Calculated properties

[r2SCAN+U ΔSCF, scaled to measurement] Ca3PI3 in I4132: estimated energy of Ce³⁺'s lowest 4f-5d absorption = 2.58 eV
[r2SCAN+U ΔSCF, scaled to measurement] KGd(CO3)2 in C2/c: estimated energy of Ce³⁺'s lowest 4f-5d absorption = 3.50 eV